DFT results

magnesium iodide (space group P3m1, no. 156), two-dimensional structure, 1 layer by r2SCAN+D3(BJ)+SOC → ionization potential 6.4 eV
Pd3CuSe6 (space group R3), S substituting for Se (site 1 of 2), 1 in 24 by DFT-HSE06 → density of electronic states g(E) within roughly 0.4 eV on either side of the Fermi level 0.309 states/eV per atom
ordered LaAu2Ga1.5Al0.5 (space group C222, no. 21), palladium on the gold site (Pd_Au) (site 2 of 3), 1 in 12 by r2SCAN-L (remark: doubtful: it includes the strain energy of another functional's geometry) → ΔE_sub -0.3 eV
Zr2S3 (space group P-31c), neutral Zr vacancy (site 1 of 3), 40-atom cell, S-rich by DFT-r2SCAN → E_f -1.7 eV
InGa2TeSe2 (space group P1), Br substituting for Se (site 4 of 4), 1 in 12 by HSE06+D3(BJ) → calculated widest band gap in the vicinity of the Fermi level 1.038 eV, calculated occupied-unoccupied gap 0.000 eV
Ga6PAs2Sb3 (space group P1, no. 1), tin on the antimony site (Sn_Sb) (site 3 of 3), 1 in 6 by DFT-r2SCAN → cell parameter a 4.098 angstrom, cell parameter along the b axis 7.209 angstrom, lattice parameter c 11.03 angstrom, ⟨d⟩ from the doped site to its 4 NNs 2.597 angstrom, ΔV_atom/V_atom -0.414 %
ordered Ga0.5Al0.5As (space group P3m1, no. 156), tin on the gallium site (Sn_Ga) (site 1 of 3), 1 in 12 by DFT-HSE06 → calculated occupied-unoccupied gap 0.000 eV
CoPdSn2 (space group P-3m1, no. 164), (10-10) surface, 3.4 Å film by DFT-r2SCAN → net magnetic moment μ 0.4 μB per atom
Cu3GeO4, (010) surface slab, about 11 Å thick (on the ordered crystal's own axes), with S for the outermost O by HSE12s → calculated energy band gap 0.0 eV
PtAgF6 (space group R-3), neutral Pt-on-Ag antisite, 32-atom cell by DFT-r2SCAN → mean radial shift ⟨Δr⟩ of the defect's first neighbours (negative if inward) -0.201 angstrom, displacement d_max of the most displaced host atom 0.221 angstrom
Ti5AlSb2 (space group I4/mcm, no. 140) by DFT-PBEsol → K0 127 GPa
ScNi2Al (space group Fm-3m, no. 225), (110) surface, 4.2 Å film by DFT-r2SCAN → mean nearest-neighbor separation 2.444 angstrom, film thickness (nucleus to nucleus) 2.603 angstrom, shortest interatomic distance d_min 2.442 angstrom
Ga2Al4N5P (space group P3m1) by HSE12 → density of electronic states g(E) within roughly 0.4 eV on either side of the Fermi level 0.025 states/eV per atom
Zr2MnPt9 (space group P4/mmm, no. 123), neutral platinum monovacancy (V_Pt) (site 3 of 4), 24-atom cell by HISS → total spin moment per cell 10.68 μB, max. atomic spin moment ms 4.531 μB
MgLa2CoO6 (space group R-3, no. 148), rhodium on the cobalt site (Rh_Co), 1 in 4 by r2SCAN+rVV10 → ΔE_sub 1.1 eV
Ti (space group P6/mmm), La substituting for Ti (14-fold site), 11.1% La by DFT (LDA) → density of electronic states g(E) within roughly 0.4 eV on either side of the Fermi level 1.346 states/eV per atom